Calculated properties

* rhombohedral ScBi3S6 [R-3, no. 148], Sc-site vanadium: the study of a defect (r²SCAN, against HSE06's band edges) defect's formation energy in mid-gap, under the growth that favours it 0.17 eV
* tetragonal Ga4GeSb2Se [I-42m, no. 121], Cu at an interstitial site (Cu_i): the study of a defect (r²SCAN, against HSE06's band edges) defect's formation energy in mid-gap, under the growth that favours it 1.45 eV, interstitial's formation energy in mid-gap, from its element 1.20 eV
* Pb2Ti3O8 [C2/m], Co on Ti's site: the study of a defect (r²SCAN+rVV10, against HSE06's band edges, with one trapped carrier's self-interaction removed) defect's formation energy in mid-gap, under the growth that favours it -0.04 eV, defect's formation energy in mid-gap on its cheapest site, under the growth that favours it -0.04 eV
* tetragonal ordered Hg0.4Cd0.6Se0.2S0.8 [I-4m2, no. 119], S-site Sn (Sn_S): the study of a defect (r²SCAN+rVV10, against HSE06's band edges) defect's formation energy in mid-gap, under the growth that favours it 2.29 eV, defect's formation energy in mid-gap on its cheapest site, under the growth that favours it 2.29 eV
* orthorhombic HfY2O5 [Cmcm, no. 63], S at an interstitial site (S_i): the study of a defect (r²SCAN, against HSE06's band edges) defect's formation energy in mid-gap, under the growth that favours it 1.95 eV, interstitial's formation energy in mid-gap, from its element 1.49 eV
* tetragonal Al2CS [I-42d, no. 122], Al-site Cu (Cu_Al): the study of a defect (r²SCAN, against HSE06's band edges) defect's formation energy in mid-gap, under the growth that favours it 3.60 eV
* BaTa6O16 [Amm2], Lu on Ta's site: the study of a defect (r²SCAN, against HSE06's band edges, with one trapped carrier's self-interaction removed) defect's formation energy in mid-gap, under the growth that favours it 1.38 eV
* ν-DyBO3 [P-1, no. 2], H at an interstitial site (H_i): the study of a defect (r²SCAN, against HSE06's band edges) defect's formation energy in mid-gap, under the growth that favours it 1.28 eV